amorphous SiO2 with 4.1 OH per nm², MoF6 adsorbed on a full inhibitor layer of trimethoxy(propyl)silane (bound by Si(nPr)(OMe)3 + H* → SiC5H13O2* + CH4O; 2.8 per nm²), 1.45 nm² cell by rev-vdW-DF2//r2SCAN+rVV10 (remark: not checked against measurements; one patch of a glass that a learned potential made; the slab has a lower form) => molecular E_ads, negative for exothermic adsorption -0.20 eV
pristine W(110), MoOF4 adsorbed on a full inhibitor layer of acetylacetone (enol) (bound by Hacac → C5H7O2* + ½ H2; 2.7 per nm²), 1.48 nm² periodic slab model by optB88-vdW//r2SCAN+rVV10 (remark: not checked against measurements; the adsorbed precursor is ionized, so this holds only at about one per cell) => molecular E_ads, negative for exothermic adsorption -1.14 eV
bare (100) face of TiN, tetrakis(dimethylamido)hafnium adsorbed on a full inhibitor layer of butanethiol (bound by BuSH → C4H9S* + ½ H2; 5.6 per nm²), 1.78 nm² periodic slab model by r2SCAN+rVV10 (remark: not checked against measurements; its electronic state is in doubt; the reference layer relaxed to a lower form) => molecular E_ads, negative for exothermic adsorption -0.55 eV
pristine Ru(0001), tris(dimethylamino)silane adsorbed on a full inhibitor layer of (dimethylamino)trimethylsilane (bound by SiMe3(NMe2) → SiC5H14N* + ½ H2; 1.9 per nm²), 1.57 nm² periodic slab model by r2SCAN+rVV10 (remark: not checked against measurements) => molecular E_ads, negative for exothermic adsorption -0.58 eV